- 4H-SiC, Si antisite on the C site adjacent to the C self-interstitial, 4H polytype, 0 charge state, C1 symmetry: DFT (r2SCAN) bond length C-C (at the defect) 1.476 Å, net spin moment 0 μB